Computed values

the palladium ruthenium niobium telluride PdRu2Nb4Te12 in C2/m was studied in r2SCAN+rVV10, where its formation energy per atom equals -0.46 eV/atom.